First-principles data

(100) Pd2SrP2 surface (space group I4/mmm, No. 139), 4.2 Å film by r2SCAN → average nearest-neighbor distance 2.435 angstrom, film thickness (nucleus to nucleus) 2.486 angstrom, minimum atomic pair distance r_min 2.241 angstrom
(10-10) alpha-tantalum hemicarbide surface, 13.4 Å film by PET-OMat-S (machine-learned potential) → surface formation energy 3.22 J m-2